Simulation summary

Task: estimate the optB88-vdW//rev-vdW-DF2 result for the reaction CH3C(C)C(C)CH3* → CH3C(C)C(C)CH2* + H* on Ru(10-11) (remark: the same calculation in rev-vdW-DF2 missed its lab check).
Answer: activation barrier from the adsorbed reactant 0.93 eV

Q: What does r²SCAN+rVV10//rev-vdW-DF2 give for the surface reaction SiH₂Cl_ads → SiH₂_ads + Cl_ads on single-crystal Rh(211) (remark: the same calculation in rev-vdW-DF2 missed its lab check; a bond is so stretched that an adsorbate may be little more than its pieces; the slab's lower magnetic state isn't used)?
A: The activation barrier from the adsorbed reactant is 0.04 eV.

Q: What does rev-vdW-DF2 give for the MoO(CH₃)Cl* fragmentation step giving MoOCl* + CH₃* on an Mo(110) slab (remark: this method missed its lab check; an earlier saddle may be higher)?
A: The activation barrier from the adsorbed reactant is 0.05 eV.

Q: What does rev-vdW-DF2 give for the decomposition of surface-bound IrF₆ to surface-bound IrF₅ and F on Ir(111) already carrying 5.8 F adatoms per nm² (1.03 nm² surface supercell) (remark: this method missed its lab check on clean surfaces' barriers)?
A: The activation barrier from the adsorbed reactant is 0.29 eV, the energy of the transition state relative to the gas-phase reactant is -1.93 eV and the energy of the transition state less that on the clean surface, both relative to the gas is 0.24 eV.

Task: estimate the r²SCAN+rVV10//rev-vdW-DF2 result for SiIN(C(CH₃)(NCH₃))(CH₃)(a) fragmentation to SiN(C(CH₃)(NCH₃))(CH₃)(a) + I(a) on (111)-oriented NiSi₂ with a terminating layer of Si (remark: the same calculation in rev-vdW-DF2 missed its lab check).
Answer: activation barrier from the adsorbed reactant 0.27 eV

Q: What does rev-vdW-DF2 give for cyclo[CH₂CH₂CH₂CH₂CH]* → cyclo[CH₂CH₂CH₂CHCH]* + H* on Si-terminated RhSi(011) (MnP type, b < a < c) (remark: this method missed its lab check)?
A: The activation barrier from the adsorbed reactant is 1.17 eV.

Task: estimate the r²SCAN+rVV10//rev-vdW-DF2 result for the reaction Hf(HBr)(NH2)Br* → Hf(NH2)Br* + HBr* on Hf/N-terminated HfN(100) (remark: the same calculation in rev-vdW-DF2 missed its lab check; the program warned about an electronic state; freeing the products takes more than this barrier; only an estimate, as no saddle converged; a reactant or product has no intact minimum).
Answer: activation barrier from the adsorbed reactant 0.14 eV

Q: What does r²SCAN+rVV10//rev-vdW-DF2 give for the bond-breaking step that turns adsorbed CH₃NC into adsorbed CH₂NC plus hydrogen adatom on Al/Co-terminated CoAl(110) (remark: the same calculation in rev-vdW-DF2 missed its lab check; the slab's lower magnetic state isn't used)?
A: The activation barrier from the adsorbed reactant is 1.17 eV.

Q: What does rev-vdW-DF2 give for the elementary step chain-C6* → CCCC* + C2* on RuAl(100) (Al termination) (chain-C6: a chain of bare carbon atoms) (remark: this method missed its lab check)?
A: The activation barrier from the adsorbed reactant is 1.33 eV.

Task: estimate the optB88-vdW//rev-vdW-DF2 result for the surface reaction PH(ads) → H(ads) + P(ads) on Co/Si-terminated CoSi(100) (remark: the same calculation in rev-vdW-DF2 missed its lab check).
Answer: activation barrier from the adsorbed reactant 0.01 eV

Task: estimate the RPBE//rev-vdW-DF2 result for the step Al(CH₃CH(CH₂)CH₃)* → Al* + CH₃CH(CH₂)CH₃* on the (110) face of RhAl, Al/Rh-terminated.
Answer: activation barrier from the adsorbed reactant 1.87 eV

Q: What does r²SCAN+rVV10//rev-vdW-DF2 give for dissociation of adsorbed SiClCH₃ into SiCH₃* and Cl* on Si-terminated TaSi₂(101̄2) (remark: the same calculation in rev-vdW-DF2 missed its lab check)?
A: The activation barrier from the adsorbed reactant is 0.38 eV.

Q: What does optB88-vdW//rev-vdW-DF2 give for the dissociation of Ti(N(CH₃)₂)Cl₂* into TiCl₂* and N(CH₃)₂* on N/Ti-terminated TiN(100) (remark: the same calculation in rev-vdW-DF2 missed its lab check)?
A: The activation barrier from the adsorbed reactant is 1.60 eV.

Q: What does optB88-vdW//rev-vdW-DF2 give for the bond-breaking step that turns adsorbed ScI₂ into adsorbed ScI plus iodine adatom on Al/Sc-terminated Al₃Sc(111) (remark: the same calculation in rev-vdW-DF2 missed its lab check)?
A: The activation barrier from the adsorbed reactant is 0.83 eV.

Task: estimate the r²SCAN+rVV10//rev-vdW-DF2 result for the reaction C2H4* → CH2CH* + H* on Si-terminated TiSi(210) (axes b < c < a) (remark: the same calculation in rev-vdW-DF2 missed its lab check).
Answer: activation barrier from the adsorbed reactant 0.86 eV and energy of the transition state relative to the gas-phase reactant 0.01 eV

Task: estimate the r²SCAN+rVV10//rev-vdW-DF2 result for the reaction SiBrN(CH3)2* → SiN(CH3)2* + Br* on Si-terminated Mo3Si(110) (remark: the same calculation in rev-vdW-DF2 missed its lab check).
Answer: activation barrier from the adsorbed reactant 0.53 eV

Q: What does r²SCAN+rVV10//rev-vdW-DF2 give for the reaction MoO(H2O)(NH)* → MoO(NH)* + H2O* on Mo/N-terminated β-Mo2N(001) (remark: the same calculation in rev-vdW-DF2 missed its lab check)?
A: The activation barrier from the adsorbed reactant is 0.73 eV.

Q: What does optB88-vdW//rev-vdW-DF2 give for the reaction SiHN(C(CH3)(NCH3))(CH3)* → SiN(C(CH3)(NCH3))(CH3)* + H* on Si-terminated CoSi2(111) (remark: the same calculation in rev-vdW-DF2 missed its lab check)?
A: The activation barrier from the adsorbed reactant is 1.10 eV.

Q: What does optB88-vdW//rev-vdW-DF2 give for the reaction iPr-dad* → 2 CH3CH(CH3)NCH* on Ni(111) (iPr-dad: 1,4-diisopropyl-1,4-diazabutadiene) (remark: the same calculation in rev-vdW-DF2 missed its lab check)?
A: The activation barrier from the adsorbed reactant is 0.51 eV and the energy of the transition state relative to the gas-phase reactant is -2.14 eV.

Task: estimate the r²SCAN+rVV10//rev-vdW-DF2 result for Al(N(CH₃)₂)2F* → Al(N(CH₃)₂)F* + N(CH₃)₂* on the Al-terminated Al₃Ti(110) surface (remark: the same calculation in rev-vdW-DF2 missed its lab check).
Answer: activation barrier from the adsorbed reactant 0.98 eV and energy of the transition state relative to the gas-phase reactant -2.10 eV

Q: What does optB88-vdW//rev-vdW-DF2 give for the reaction CuCl* → Cu* + Cl* on Cu(111) (remark: the same calculation in rev-vdW-DF2 missed its lab check; it probably has a faster way to split)?
A: The activation barrier from the adsorbed reactant is 0.18 eV and the energy of the transition state relative to the gas-phase reactant is -2.28 eV.

Q: What does optB88-vdW//rev-vdW-DF2 give for the bond-breaking step that turns adsorbed SiCl₂I into adsorbed SiClI plus chlorine adatom on Ni/Si-terminated NiSi(111) (remark: the same calculation in rev-vdW-DF2 missed its lab check)?
A: The activation barrier from the adsorbed reactant is 0.19 eV.

Q: What does rev-vdW-DF2 give for CH₂CCH₂* → CH₂CCH* + H* on the Al-terminated θ-CuAl₂(001) surface (remark: this method missed its lab check; the surface itself rearranges)?
A: The activation barrier from the adsorbed reactant is 1.35 eV and the energy of the transition state relative to the gas-phase reactant is -0.80 eV.

Q: What does rev-vdW-DF2 give for the Co(C₂H₄)Cl* fragmentation step giving CoCl* + C₂H₄* on an Co(0001) slab (remark: this method missed its lab check)?
A: The activation barrier from the adsorbed reactant is 0.35 eV.